DFT results

Within DFT-LDA, Ruddlesden-Popper-type Sr5Ti4O13 with barium substituting for 1 of the strontium atoms in 2 formula units (no residual stress, S.G. C2, a ≤ b in the ideal RP frame) (remark: not checked against measurements) is found to have an a-axis length of 3.862 Å, a unit-cell dimension b of 3.863 Å, a lattice constant c of 35.556 Å, a V_cell/Z of 265.18 Å^3 and a ⟨B–X–B⟩ angle (B = octahedral cation, X = bridging anion) of 176.7 deg.
A Ga atom (neighbours O at 1.79, 1.84 and 1.85 Å; nearest metal Zn at 2.97 Å; 2.17 Å from the defect) at an O vacancy holding one H (charge 0; as H on metal; the missing O was bonded to 2 Ga and 2 Zn; nearest metals Zn at 1.7 Å, Zn at 2.0 Å, Ga at 2.2 Å, Ga at 2.4 Å and Zn at 3.4 Å) in InGaZnO4 in the amorphous state was studied in r²SCAN (remark: a learned potential made the glass; this form is never the stable one in HSE06), where its s-projected atomic spin population (PAW sphere) equals 0.035 electrons, its p spin population ρ_p inside the atom's PAW sphere equals 0.072 electrons and its atomic d spin population ρ_d within the PAW radius equals 0.020 electrons.
the reaction Cu(hfac)2* → Cu(CF3C(O)CC(CF3)O)(hfac)* + H* on Al/Cu-terminated θ-CuAl2(101) (hfac: hexafluoroacetylacetonate) was studied in rev-vdW-DF2 (remark: this method puts whole depositions too far uphill; a bond is so stretched that an adsorbate may be little more than its pieces; the surface itself rearranges), where its reaction energy at infinite separation of the adsorbed species equals 0.58 eV.
Within r2SCAN+rVV10, initially bare In0.5Ga0.5As(110), after adsorbing 16.5 Cl per nm² (1.46 nm² cell) (remark: a rebuilt layer, which a real surface needn't reach; from a provisional projection; the alloy is an ordered stand-in) is found to have an ICOHP(Cl-Ga), mean for added Cl bonded to 1 Ga of -6.73 eV and a ⟨ICOBI⟩(Cl–Ga), added Cl, CN_Ga = 1 of 0.89.
Within r2SCAN+rVV10 on r2SCAN geometries, an additional calcium atom in the amorphous Zr2Al2O7 matrix (q = +2, midgap Fermi level, mean over the most stable site in each supercell) (remark: not checked against measurements; a learned potential made the glass) is found to have an insertion energy relative to bulk Ca of -4.15 eV and a solution energy relative to a free Ca atom of -6.39 eV.
Within rev-vdW-DF2, the band of the Ga-C stretch of CH3 bonded to Ga and Mo (one mode per cell) at the reacting site after the step GaMe3 → GaMe2* + Me* on clean Mo(110) (1.1 nm² per periodic cell) (remark: such values missed their lab check in r2SCAN+rVV10; the product may have lower forms) is found to have a harmonic wavenumber of 421 cm-1.
A Zn atom (bonded to 4 O; 3.31 Å from the defect) at interstitial H (charge -1; as a hydroxyl; nearest metals Ga at 2.4 Å, Zn at 2.6 Å, Zn at 2.7 Å, Zn at 3.1 Å and Ga at 3.2 Å) in amorphous Ga-Zn oxide (Ga:Zn = 2:1) was studied in r²SCAN (remark: such values missed their lab check; a learned potential made the glass; metals trap two of the electrons), where its C_Q (e²qQ/h) of ⁶⁷Zn equals -30.0 MHz and its EFG asymmetry parameter η equals 0.36.
The removal of one surface atom as CBr4(g) on Br-for-H exchanged 4H-SiC(000-1) (12.2 per nm²) starting from one H on every top C (0.98 nm² slab cell) was studied in rev-vdW-DF2//r2SCAN+rVV10 (remark: not checked against measurements; a rebuilt layer, which a real surface needn't reach; an upper bound; on the hexagonally stacked one of this polytype's two terraces), where its energy of removal at the most favourable site found, using surface ligands where any are needed equals 3.12 eV.
A Cl atom (bonded to 3 Ta of the surface) of the adsorbed product of the step AlCl3 → AlCl2* + Cl* on clean Ta(110) (adsorbed at an areal density of 0.81/nm²) was studied in r2SCAN ΔSCF on r2SCAN+rVV10 geometries (remark: its lab check passed, but had no case like this; the product may have lower forms), where its Cl 2p3/2 binding energy (referenced to the Fermi level, calibrated to one measured line) equals 199.73 eV.
Pt_Hf in ordered Hf0.5Zr0.5O2 (Pc) (polar orthorhombic phase, Hf and Zr in alternate (001) planes, charge +1, spin 1/2, about C1 symmetry, nucleus: Hf with 7 O at 2.01 to 2.43 Å, 2.43 Å from the atom with the most spin) was studied in HSE (remark: hardly checked against measurements for such a metal; the isotropic part lacks core polarization), where its A_iso(¹⁷⁷Hf) equals -5.50 MHz and its ¹⁷⁷Hf anisotropic hyperfine parameter b (A∥ = a + 2b) equals -0.26 MHz.
A surface S atom (bonded to Ge, and to Ti of the adsorbate; 0.2 Å below the adsorbate-free surface's top heavy atom) beside the adsorbed product of the step S-H* + TiCl4 → S-TiCl3* + HCl on germanium (100) surface (2×1) whose dimers each carry one hydrogen atom and one SH group, with all the groups on the same side of the row (adsorbed at an areal density of 0.78/nm²) was studied in r2SCAN+rVV10 (remark: the product may have lower forms), where its sulfur–germanium bond length equals 2.29 Å and its d(S–Ti_ads) equals 2.23 Å.
An O atom (bonded to 3 Ga; to 4 Ga without the defect; 2.49 Å from the defect) at an O vacancy holding one H (charge -1; as H on metal; the missing O was bonded to 3 Ga; nearest metals Ga at 1.9 Å, Ga at 1.9 Å, Ga at 2.0 Å, Ga at 2.6 Å and Ga at 3.2 Å) in Ga2O3 in the amorphous state was studied in HSE06 on r2SCAN geometries (remark: such values missed their lab check; a learned potential made the glass; metals trap two of the electrons), where its ¹⁷O quadrupole coupling constant (C_Q) equals 3.82 MHz.
An O atom (bonded to 3 Ga at 1.87 to 1.89 Å) in a-GaZnO (Ga:Zn = 5:1) (non-defective cell, melt-quench realization 7) was studied in LAK on r2SCAN geometries (remark: such values missed their lab check; a learned potential made the glass), where its ¹⁷O quadrupole coupling constant (C_Q) equals 5.49 MHz.
Within r2SCAN+rVV10, the etch step (*O)SiF3 + F(g) → *O• + SiF4(g) (F• breaking the last Si-O back bond, from the Si side; once the site has reacted with 1 HF) on a-SiO2 surface, F surface density 4.1 nm⁻² (Si site with initial d(Si–F) = 1.56, 1.56, 1.57 Å and d(Si–O) = 1.60 Å, 1.45 nm² supercell) (remark: one patch of a glass that a learned potential made; one site of one small amorphous model; the surface is metastable, as it has a lower form) is found to have a silicon-fluorine distance in the transition-state geometry, for the bond that forms of 2.35 Å, an interatomic Si-O distance in the activated complex (bond cleaved by the reaction) of 1.63 Å and an ω_imag at the TS, lower bound on its absolute value of 56 cm-1.
the aqueous cleavage of the Si-H bond of Si(OSiH3)2(SiH3)-H (a cluster model of silicon's native oxide) by HF2⁻ with NH4⁺ (3 further explicit waters, etchant at 1 mol/L, its parts already together, associative path) was studied in ωB97M-V/SMD//B3LYP-D4 (remark: this method missed its lab check), where its E_el(reactant complex) − E_el(separated reactants) equals -27.1 kJ/mol, its electronic energy ΔE of the first TS (formation of the silicon-fluorine bond) with the isolated reactants as zero equals -26.4 kJ/mol, its ΔE_el(separated reactants → intermediate adduct) equals -34.3 kJ/mol, its TS2 electronic energy referenced to the free reactants (Si-H bond-breaking and H-transfer step) equals 3.6 kJ/mol and its ΔE_el(separated reactants → product complex) equals -143.0 kJ/mol.
Within PBEsol + harmonic transition-state theory on rescaled r2SCAN geometries and vibrations, one additional O atom incorporated in an amorphous Ta50N32O18 matrix (ensemble average over cells, tunneling effects ignored) (remark: not checked against measurements; the glass itself settled at a site, which makes this unsure; a most stable site has a host atom moved to another place, and a lower one may have been missed; the chain of hops may not join up in DFT; exchange with the host's own atoms wasn't searched, and may be easier; for H in metallic glasses such barriers are mostly above the measured ones; a learned potential made the glass; may be off by several orders of magnitude) is found to have a log10 diffusivity (m²/s, 25 °C) of -50.5, a log10 diffusivity (m²/s, 100 °C) of -41.6 and a log10 diffusivity (m²/s, 400 °C) of -26.0.